Computed values

| formula | space group | system | functional | substitution energy [eV] |
|---|---|---|---|---|
| Mo$_{3}$TiSe$_{2}$Te$_{6}$ | P3m1 | Cl substitutional on Te (site 1 of 6), 1 out of 18 | r2SCAN+rVV10 | -0.02 |